Simulation summary

Within HSE06, O_i near the a-HfO2/a-In3GaZn2O8 interface (1.4 Å into the amorphous HfO2 from interface 2, bonded to 2 Hf + 1 O at charge 0, bonded to 2 Hf + 1 Zn at charge -2, Fermi level at the VBM of amorphous In3GaZn2O8, against O2 molecules) (remark: one site in one model; not checked against measurements) is found to have a formation energy (charge 0) of 0.78 eV.
Within optB88-vdW//rev-vdW-DF2, NH2 on CH2CHCH2-precovered Ir(111) (2.9 CH2CHCH2/nm²) (1.03 nm² surface supercell) (remark: the same calculation in rev-vdW-DF2 missed its lab check on clean surfaces) is found to have a formation energy (against NH3(g) and H2(g)) of -0.22 eV and a change in adsorption energy from the clean surface (positive if weaker) of 0.25 eV.
CH2OH adsorbed on Ru(0001) with an O precoverage of 5.9 nm⁻² (1.02 nm² surface supercell) was studied in rev-vdW-DF2 (remark: this method missed its lab check on clean surfaces), where its formation energy (against CH4(g), H2O(g) and H2(g)) equals 0.95 eV and its change in adsorption energy from the clean surface (positive if weaker) equals 0.17 eV.
V_O near the a-Y2O3/a-SiO2 interface (d = 3.0 Å from interface 1 into a-SiO2, local coordination 2 × Si, EF = EV (a-Y2O3), μ ref. O2 molecule) was studied in HISS (remark: one site in one model; not checked against measurements), where its formation energy (charge +1) equals 4.04 eV and its formation energy (charge 0) equals 5.04 eV.
Within r²SCAN+rVV10//rev-vdW-DF2, SiH3SiH2SiH2 on Si-terminated NiSi2(111) with 8.7 Cl atoms per nm² preadsorbed (1.15 nm² surface supercell) (remark: the same calculation in rev-vdW-DF2 missed its lab check on clean surfaces; the surface itself rearranges; the layer rearranges into a higher form than its reference, and a lower one may exist) is found to have a formation energy (against SiH4(g) and H2(g)) of 0.67 eV.
O_i in a-In-Ga-Zn-O (In:Ga:Zn = 3:2:1) (at a site where it rests at charge 0 as a peroxide ion, with O bonded to Ga at 1.89 Å, Ga at 2.06 Å, and O bonded to Ga at 2.08 Å, In at 2.15 Å, In at 2.34 Å, Fermi level at the conduction band minimum, against ½O2) was studied in DD-PBE0 (remark: a learned potential made the glass; not checked against measurements, and a related check on crystals missed; one site in one model), where its formation energy (charge -2) equals -1.62 eV.
BH2 adsorbed on Rh(211) with an Cl precoverage of 5.6 nm⁻² (1.07 nm² surface supercell) was studied in RPBE//rev-vdW-DF2 (remark: the same calculation in rev-vdW-DF2 missed its lab check on clean surfaces), where its formation energy (against BH3(g) and H2(g)) equals -1.18 eV and its change in adsorption energy from the clean surface (positive if weaker) equals 0.88 eV.
the F_O defect in amorphous InGaZnO4 with a low mass density of 5.24 g cm⁻³ (site: O, original coordination: 2 Ga (1.86, 1.90 Å) + 2 Zn (2.03, 2.27 Å), Fermi level: CBM, reference states: ½F2 and ½O2) was studied in DD-PBE0 (remark: a learned potential made the glass; not checked against measurements; one site in one model; includes a lasting rearrangement of the glass), where its formation energy (charge +1) equals 0.24 eV.
Within RPBE//rev-vdW-DF2, Al(CH3CH(CH2)CH3)(hfac) adsorbed on Al/Cu-terminated θ-CuAl2(101) (hfac: hexafluoroacetylacetonate) (remark: the same calculation in rev-vdW-DF2 missed its lab check) is found to have a formation energy (against Al(s), CH4(g), H2O(g), HF(g) and H2(g)) of 12.87 eV.
H* on Ni-terminated delta-Ni2Si(100), axes b < a < c, pre-covered by 9.6 SiCl*/nm² (1.05 nm² surface supercell) was studied in rev-vdW-DF2 (remark: this method missed its lab check on clean surfaces; an adsorbed state may be short-lived), where its formation energy (against H2(g)) equals 0.32 eV and its change in adsorption energy from the clean surface (positive if weaker) equals 0.59 eV.
atomic H adsorbed on Al/Ni-terminated NiAl(110) precovered with 2.4 dmap per nm² (1.64 nm² cell, dmap: 1-dimethylamino-2-propoxide) was studied in optB88-vdW//rev-vdW-DF2 (remark: the same calculation in rev-vdW-DF2 missed its lab check on clean surfaces; the layer rearranges into a lower form than its reference), where its formation energy (against H2(g)) equals -0.30 eV.
Within r²SCAN+rVV10//rev-vdW-DF2, adsorbed SiH3 on CoSi(100) (mixed Co/Si termination, CH3 precoverage 6.8 nm⁻²) (1.17 nm² surface supercell) (remark: the same calculation in rev-vdW-DF2 missed its lab check on clean surfaces; the slab's lower magnetic state isn't used) is found to have a formation energy (against SiH4(g) and H2(g)) of -0.74 eV and a change in adsorption energy from the clean surface (positive if weaker) of 0.71 eV.
Pt(PF3)2 on the (111) surface of platinum was studied in r²SCAN+rVV10//rev-vdW-DF2 (remark: the same calculation in rev-vdW-DF2 missed its lab check; some starts fell apart, so it may be short-lived), where its formation energy (against Pt(s), HF(g), PH3(g) and H2(g)) equals -6.10 eV.
Within r2SCAN, fluorine interstitial (F_i) in amorphous Ga-Zn oxide with Ga:Zn = 1:1 (site where it relaxes to a fluoride ion in the -1 charge state, F coordinated to Ga (1.88 Å) and Zn (2.14 Å), Fermi level at the CBM, relative to ½F2) (remark: a learned potential made the glass; not checked against measurements; one site in one model) is found to have a formation energy (charge -1) of -3.53 eV.
Ru(cyclo[CCHCHCHCHCH]) adsorbed on Ru/Si-terminated CsCl-type RuSi(110) precovered with 14.4 Si per nm² (0.97 nm² surface supercell) was studied in RPBE//rev-vdW-DF2 (remark: the same calculation in rev-vdW-DF2 missed its lab check on clean surfaces; the surface itself rearranges), where its formation energy (against Ru(s), CH4(g) and H2(g)) equals 7.37 eV.
Within r2SCAN, interstitial H near the interface of Al2O3 on cation-terminated In0.5Ga0.5As(001) (4.4 Å into the amorphous Al2O3 from interface 1, the upper cation-terminated (001) face of In0.5Ga0.5As against Al2O3, bonded to 1 O at charge +1, bonded to 1 Al at charge -1, Fermi level at the VBM of In0.5Ga0.5As, against H2 molecules) (remark: one site in one model; not checked against measurements) is found to have a formation energy (charge 0) of 2.21 eV and a formation energy (charge -1) of 1.25 eV.
SiH3SiHSiH3 on the Si-terminated IrSi(011) surface (axes b < a < c) with a precoverage of 7.6 Si per nm² (1.57 nm² surface supercell) was studied in optB88-vdW//rev-vdW-DF2 (remark: the same calculation in rev-vdW-DF2 missed its lab check on clean surfaces), where its formation energy (against SiH4(g) and H2(g)) equals -1.09 eV.
Within optB88-vdW//rev-vdW-DF2, Ta(CH3O)4(NH) adsorbed on the nitrogen-terminated (10-11) face of epsilon-phase TaN (remark: the same calculation in rev-vdW-DF2 missed its lab check) is found to have a formation energy (against Ta(s), CH4(g), H2O(g), NH3(g) and H2(g)) of -4.10 eV.
interstitial C near the SiO2/4H-SiC interfaces on both polar faces (model 3) (4.9 Å into the amorphous SiO2 from interface 1, the Si face, (0001), of 4H-SiC against SiO2, bonded to 1 O + 1 Si at charge +2, bonded to 1 O + 2 Si at charge -1, Fermi level at the VBM of 4H-SiC, against graphite) was studied in HISS (remark: one site in one model; includes a wider rearrangement of the stack; the defect moves or rebonds away from this site; not converged with the cell's size; its depth differs with its charge; not checked against measurements), where its formation energy (charge +2) equals 3.85 eV.
Within HISS, H_i close to the Ge(001)–GeO2 boundary (0.3 Å into the amorphous GeO2 from interface 2, bonded to 1 O at charge +1, bonded to 1 O at charge -1, Fermi level at the VBM of Ge, against H2 molecules) (remark: one site in one model; includes a wider rearrangement of the stack; the H stays a proton, with its electrons on the stack's own atoms; not checked against measurements) is found to have a formation energy (charge -1) of 1.74 eV.
Within rev-vdW-DF2, NH2 on Si-terminated tetragonal WSi2(112) with 7.2 preadsorbed N atoms per nm² (1.24 nm² surface supercell) (remark: this method missed its lab check on clean surfaces; the surface itself rearranges) is found to have a formation energy (against NH3(g) and H2(g)) of -1.16 eV and a change in adsorption energy from the clean surface (positive if weaker) of -0.09 eV.
Within optB88-vdW//rev-vdW-DF2, SiH3SiH2 on Si-terminated tetragonal MoSi2(112) with 6.5 preadsorbed Br atoms per nm² (1.24 nm² surface supercell) (remark: the same calculation in rev-vdW-DF2 missed its lab check on clean surfaces; the surface itself rearranges; the layer rearranges into a higher form than its reference, and a lower one may exist; the layer has a lower arrangement that the search missed) is found to have a formation energy (against SiH4(g) and H2(g)) of -0.17 eV and a change in adsorption energy from the clean surface (positive if weaker) of 0.76 eV.
interstitial hydrogen near the interfaces of a Hf0.5Zr0.5O2/SiO2 bilayer dielectric on Si(001) (0.3 Å into the amorphous SiO2 from interface 4, the lower (001) face of Si against SiO2, bonded to 1 O at charge +1, bonded to 1 Si at charge -1, Fermi level at the VBM of Si, against H2 molecules) was studied in HISS (remark: one site in one model; its depth differs with its charge; not checked against measurements), where its formation energy (charge +1) equals 0.16 eV.
CHOH on PF3-precovered Mo(110) (3.6 PF3/nm²) (1.12 nm² surface supercell) was studied in rev-vdW-DF2 (remark: this method missed its lab check on clean surfaces), where its formation energy (against CH4(g), H2O(g) and H2(g)) equals 0.76 eV.